{"compound": "single Ru adatom on 1 ML pseudomorphic Co/Cu(111)", "method": "r²SCAN+rVV10", "remark": "this method missed its lab check on metal adatoms; the added element's arrangement is assumed", "adatom adsorption energy, E_ads = E(slab+atom) − E(slab) − E(atom) [eV]": -5.545}
{"compound": "individual Ru adatom on Ru(0001) with a 25% monolayer coverage of O", "method": "r²SCAN+rVV10", "remark": "this method missed its lab check on metal adatoms; the adatom is metastable, as it's lower once it enters or rearranges the surface; the slab's magnetism may be an artefact; the added element's arrangement is assumed", "adatom adsorption energy, E_ads = E(slab+atom) − E(slab) − E(atom) [eV]": -4.401}
{"compound": "a single Cu adatom on Mo(110) with Al in a quarter of its top layer", "method": "r²SCAN+rVV10", "remark": "this method missed its lab check on metal adatoms; the added element's arrangement is assumed", "adatom adsorption energy, E_ads = E(slab+atom) − E(slab) − E(atom) [eV]": -3.654}